Simulation summary

DFT (PBEsol) predicts that Ta2VC3 in Immm (remark: doubtful: it includes the strain energy of another functional's geometry) has an alloy formation enthalpy from the Fm-3m parent compounds TaC and VC of 33.10 meV atom⁻¹.